According to DFT (r2SCAN), the neutral Va_Se defect in a sheet of Sn3S4Se2 (27-atom supercell, elemental reference states) has a formation enthalpy of 1.69 eV.